{"formula": "Cu-Ag compound CuAg₅", "sg": "Cmmm", "xc": "r2SCAN", "V/N [Å^3/atom]": 16}
{"formula": "Sr8SnPbO12", "sg": "R-3", "case": "+1% uniaxial strain along [11-20]", "xc": "HSE06", "computed bandgap energy [eV]": 3.7}
{"formula": "Co-Ni-Cu compound Co₂Ni₂Cu₃", "sg": "Imm2", "xc": "EAM (force field)", "shear modulus (VRH average) [GPa]": 69.53, "aggregate Young's modulus Y (VRH) [GPa]": 181.4, "Poisson's ratio from the Hill-averaged bulk and shear moduli": 0.304, "aggregate compressional wave velocity VP [km s⁻¹]": 5.266, "polycrystalline transverse sound velocity [km s⁻¹]": 2.792, "elastic-constant Debye temperature TD [K]": 413.7}
{"formula": "Ba-Ni-Ga compound BaNi₂Ga₅", "sg": "Immm", "xc": "r2SCAN", "E_f [eV/atom]": -0.5}
{"formula": "Zr2Se3Te", "sg": "C2/m", "case": "+1.5% uniaxial strain along [010]", "xc": "HSE06+D3", "computed bandgap energy [eV]": 0.6}
{"formula": "Pb₅Mg₂S₅Se₂", "sg": "Cm", "case": "-2% uniaxial strain along [010]", "xc": "HSE06", "computed bandgap energy [eV]": 0.9}
{"formula": "ordered Si₀.₂₅Ge₀.₇₅", "sg": "P3m1", "case": "-1.5% biaxial strain in the (0001) plane", "xc": "LDA", "remark": "doubtful: the gap is so narrow that the bands may be crossed or inverted", "computed min. direct gap [eV]": 0.444}
{"formula": "MoRuIrO₆ (molybdenum ruthenium iridium oxide)", "sg": "P3̄m1", "case": "at 4 GPa", "xc": "HSE06", "magnetic moment per atom [μB/atom]": 0.2}
{"formula": "C₁₂H₁₀O₂", "sg": "P2₁/c", "xc": "r2SCAN+D4", "E_f [eV/atom]": 0.0}
{"formula": "ZrAl3-type InPd₃", "sg": "I4/mmm", "case": "+0.5% uniaxial strain along [001]", "xc": "WC", "computed bandgap energy [eV]": 0.0}
{"formula": "Pd3Cu2In2", "sg": "C2/m", "xc": "LDA", "N(E) within ~0.2 eV of EF [states/eV per atom]": 0.349}
{"formula": "ordered HfMo₀.₅W₀.₅O₅", "sg": "Pm", "case": "+1% biaxial strain in the (001) plane", "xc": "r2SCAN", "d_max from O to its first coordination shell [Å]": 2.158, "out-of-plane strain ε⊥ for the (001) orientation [%]": -0.600}
{"formula": "B₃P₂As", "sg": "Pmm2", "case": "at 8 GPa", "xc": "GW (G₀W₀@PBE)", "computed min. direct gap [eV]": 1.756}
{"formula": "ordered LaP₀.₂Sb₀.₈", "sg": "I4/mmm", "case": "+1.2% biaxial strain in the (001) plane", "xc": "PBEsol", "N(E) within ~0.2 eV of EF [states/eV per atom]": 0.131, "strain energy per atom [meV/atom]": 4.303, "avg. in-plane stress (+ = tension) [GPa]": 1.765}
{"formula": "CsCl-type FeCo", "case": "-0.8% uniaxial strain along [001]", "xc": "r2SCAN", "uniaxial stress σ (positive in tension) [GPa]": -1.654}
{"formula": "silicon dioxide", "sg": "C2/m", "xc": "PBEsol", "electron band mass [mₑ]": 0.43, "experiment": "SiO2 (amorphous): electron mass 0.5 m_e (film, tunnelling effective mass, thermally grown thin oxide, Fowler-Nordheim tunnelling)"}
{"formula": "Nb-Fe-Al compound NbFe₂Al", "sg": "P4/mmm", "xc": "HSE06", "remark": "without LO-TO splitting", "highest phonon wavenumber at q = 0 (without LO–TO splitting) [cm-1]": 409}
{"formula": "Ta-Co-Ni-Al compound TaCoNi₂Al₄", "sg": "P4/mmm", "xc": "WC", "N(E) within ~0.2 eV of EF [states/eV per atom]": 0.438, "degree of spin polarisation around EF [%]": 0.85, "maximum local spin moment [Bohr magnetons]": 0.715}
{"formula": "SnBiTe₃ (tin bismuth telluride)", "sg": "R3̄", "xc": "MACE-MPA-0 (machine-learned potential)", "remark": "doubtful: it includes the strain energy of another functional's geometry", "E_f [eV/atom]": -0.2}
{"formula": "Cd-Al compound Cd₂Al₃", "sg": "P3̄m1", "xc": "optB86b-vdW", "remark": "doubtful: it includes the strain energy of another functional's geometry", "E_f [eV/atom]": 0.3}
{"formula": "Co2Ga2Se5", "sg": "P-3m1", "case": "at 4.5 GPa", "xc": "PBEsol+DMFT", "largest lasting magnetic moment of any d shell in the paramagnetic regime [Bohr magnetons]": 0.856, "largest instantaneous d-shell moment m_inst [Bohr magnetons]": 1.546, "mass enhancement m*/m": 3.184}
{"formula": "MgCoNi₃O₈ (magnesium cobalt nickel oxide)", "sg": "R3̄m", "xc": "r2SCAN", "lowest Γ-point phonon frequency excluding acoustic modes (imaginary reported as negative) [cm-1]": 184.9}
{"formula": "Co-Ag-Cu-Al compound Co₂AgCuAl₆", "sg": "P3m1", "xc": "r2SCAN", "crystal density [g/cc]": 5.125, "mean NN distance [Å]": 2.398, "cell length a [Å]": 4.075, "lattice constant c [Å]": 10.16, "mean bond length between the Co site and its 11 nearest neighbours [Å]": 2.546}
{"formula": "Ge₂BiSc₃Te₈", "sg": "Pm", "xc": "r2SCAN+rVV10", "E_f [eV/atom]": -0.8}